Simulation summary

Within RPBE, SrAg₂Si₂ (I4/mmm, #139) (remark: not checked against measurements) is found to have a ballistic conductance per area (across the (001) plane) of 0.541 ×10¹⁵ S/m², a ballistic conductance per area (across the (100) plane) of 0.436 ×10¹⁵ S/m², a ballistic conductance per area (across the (110) plane) of 0.435 ×10¹⁵ S/m², a ballistic conductance per area (across the (101) plane) of 0.454 ×10¹⁵ S/m², a ballistic conductance per area (across the (111) plane) of 0.440 ×10¹⁵ S/m² and a ballistic conductance per area (mean over all planes) of 0.473 ×10¹⁵ S/m².
Within r2SCAN+SOC, Y₃ReB₇ (Cmcm, #63) (crystal structure from r2SCAN, cell edges a, c, b in order of increasing length) is found to have a ballistic conductance per area (across the (111) plane) of 0.240 ×10¹⁵ S/m².
Cd3In (Pm-3m) (r2SCAN structure) was studied in PBEsol (remark: the lattice has imaginary phonons at 295 K in one or more functionals), where its ballistic conductance per area (across the (001) plane) equals 0.877 ×10¹⁵ S/m², its ballistic conductance per area (across the (110) plane) equals 0.872 ×10¹⁵ S/m² and its ballistic conductance per area (across the (111) plane) equals 0.865 ×10¹⁵ S/m².
Y₂Ni₂In (Cmmm, #65) (geometry optimized at the r²SCAN level, axis convention c < a < b) was studied in r2SCAN+SOC, where its ballistic conductance per area (across the (111) plane) equals 0.619 ×10¹⁵ S/m².
CaRh₂Ge₂ (I4/mmm, #139) (DFT-r2SCAN optimised crystal structure) was studied in HSE06, where its ballistic conductance per area (across the (001) plane) equals 0.490 ×10¹⁵ S/m², its ballistic conductance per area (across the (100) plane) equals 0.359 ×10¹⁵ S/m², its ballistic conductance per area (across the (110) plane) equals 0.357 ×10¹⁵ S/m², its ballistic conductance per area (across the (101) plane) equals 0.386 ×10¹⁵ S/m² and its ballistic conductance per area (across the (111) plane) equals 0.367 ×10¹⁵ S/m².
Within r2SCAN, hexagonal Laves phase ScRu₂ (remark: not checked against measurements) is found to have a ballistic conductance per area (across the (0001) plane) of 0.927 ×10¹⁵ S/m², a ballistic conductance per area (across the (10-10) plane) of 0.581 ×10¹⁵ S/m², a ballistic conductance per area (across the (11-20) plane) of 0.602 ×10¹⁵ S/m², a ballistic conductance per area (across the (10-11) plane) of 0.709 ×10¹⁵ S/m² and a ballistic conductance per area (mean over all planes) of 0.742 ×10¹⁵ S/m².
HfSiSe (P4/nmm) (r2SCAN structure) was studied in HSE06, where its ballistic conductance per area (across the (001) plane) equals 0.0761 ×10¹⁵ S/m², its ballistic conductance per area (across the (100) plane) equals 0.300 ×10¹⁵ S/m², its ballistic conductance per area (across the (110) plane) equals 0.272 ×10¹⁵ S/m², its ballistic conductance per area (across the (101) plane) equals 0.284 ×10¹⁵ S/m² and its ballistic conductance per area (across the (111) plane) equals 0.265 ×10¹⁵ S/m².
Sc₃TlB (Pm3̄m, #221) (DFT-r2SCAN optimised crystal structure) was studied in r2SCAN, where its ballistic conductance per area (across the (001) plane) equals 0.409 ×10¹⁵ S/m², its ballistic conductance per area (across the (110) plane) equals 0.388 ×10¹⁵ S/m² and its ballistic conductance per area (across the (111) plane) equals 0.385 ×10¹⁵ S/m².
BaCu₂Ga (R3̄m, #166) (DFT-r2SCAN optimised crystal structure) was studied in LAK, where its ballistic conductance per area (across the (0001) plane) equals 0.184 ×10¹⁵ S/m², its ballistic conductance per area (across the (10-10) plane) equals 0.624 ×10¹⁵ S/m², its ballistic conductance per area (across the (11-20) plane) equals 0.605 ×10¹⁵ S/m² and its ballistic conductance per area (across the (10-11) plane) equals 0.614 ×10¹⁵ S/m².
AlB2-type magnesium diboride was studied in HSE06 (remark: not checked against measurements), where its ballistic conductance per area (across the (0001) plane) equals 0.706 ×10¹⁵ S/m², its ballistic conductance per area (across the (10-10) plane) equals 0.784 ×10¹⁵ S/m², its ballistic conductance per area (across the (11-20) plane) equals 0.782 ×10¹⁵ S/m², its ballistic conductance per area (across the (10-11) plane) equals 0.767 ×10¹⁵ S/m² and its ballistic conductance per area (mean over all planes) equals 0.769 ×10¹⁵ S/m².
Within r2SCAN, BaGa₂H₂ (P3̄m1, #164) (DFT-r2SCAN optimised crystal structure) (remark: its Fermi surface is small, so slight doping could change this greatly) is found to have a ballistic conductance per area (across the (0001) plane) of 0.0348 ×10¹⁵ S/m², a ballistic conductance per area (across the (10-10) plane) of 0.0436 ×10¹⁵ S/m², a ballistic conductance per area (across the (11-20) plane) of 0.0432 ×10¹⁵ S/m² and a ballistic conductance per area (across the (10-11) plane) of 0.0400 ×10¹⁵ S/m².
Within HSE06, AlB2 (P6/mmm) (r2SCAN structure) is found to have a ballistic conductance per area (across the (0001) plane) of 0.998 ×10¹⁵ S/m², a ballistic conductance per area (across the (10-10) plane) of 0.752 ×10¹⁵ S/m², a ballistic conductance per area (across the (11-20) plane) of 0.714 ×10¹⁵ S/m² and a ballistic conductance per area (across the (10-11) plane) of 0.817 ×10¹⁵ S/m².
Pd₅HgSe (P4/mmm, #123) (DFT-r2SCAN optimised crystal structure) was studied in HSE06, where its ballistic conductance per area (across the (001) plane) equals 0.241 ×10¹⁵ S/m², its ballistic conductance per area (across the (100) plane) equals 0.253 ×10¹⁵ S/m², its ballistic conductance per area (across the (110) plane) equals 0.258 ×10¹⁵ S/m², its ballistic conductance per area (across the (101) plane) equals 0.263 ×10¹⁵ S/m² and its ballistic conductance per area (across the (111) plane) equals 0.258 ×10¹⁵ S/m².
Within HSE06, TlMo₆S₈ (R3̄, #148) (DFT-r2SCAN optimised crystal structure) is found to have a ballistic conductance per area (across the (0001) plane) of 0.193 ×10¹⁵ S/m², a ballistic conductance per area (across the (10-10) plane) of 0.193 ×10¹⁵ S/m², a ballistic conductance per area (across the (11-20) plane) of 0.192 ×10¹⁵ S/m² and a ballistic conductance per area (across the (10-11) plane) of 0.193 ×10¹⁵ S/m².
Within r2SCAN+SOC, TiRe (Pm3̄m, #221) (DFT-r2SCAN optimised crystal structure) is found to have a ballistic conductance per area (across the (001) plane) of 1.17 ×10¹⁵ S/m², a ballistic conductance per area (across the (110) plane) of 1.10 ×10¹⁵ S/m² and a ballistic conductance per area (across the (111) plane) of 1.11 ×10¹⁵ S/m².
Within r2SCAN+SOC, D0a TaNi₃ (crystal structure from r2SCAN, cell edges a, c, b in order of increasing length) is found to have a ballistic conductance per area (across the (111) plane) of 0.517 ×10¹⁵ S/m².